First-principles data

IGZO (InGaZnO4), knocked-on oxygen atom, layered, Ga/Zn-ordered structure, axes b < a < c, bonded to 3 In and 1 Zn, 182-atom cell at 0 K, kicked along [-0.12 -1 0.98], 48° from pointing at a bonded neighbour, on a line that passes 0.6 Å from the Ga atom 4.5 Å ahead, one trajectory after a recoil of 15.7 eV by r2SCAN molecular dynamics => final distance of the primary recoil atom from its original lattice site 3.5 angstrom